Computed values

With DD-RSH-CAM, we obtain for a Ce substitutional on C (Ce_C) in silicon carbodiimide nitride (space group Aea2, No. 41) (remark: this charge state isn't settled) a nearest-neighbour Ce–N distance, charge state +4 of 2.50 Å, a cerium displacement from the lattice site in the +4 charge state of 2.24 Å, a nearest-neighbour Ce–N distance, charge state +3 of 2.53 Å, a cerium displacement from the lattice site in the +3 charge state of 2.12 Å, a nearest-neighbour Ce–N distance, charge state +1 of 1.84 Å and a cerium displacement from the lattice site in the +1 charge state of 1.68 Å.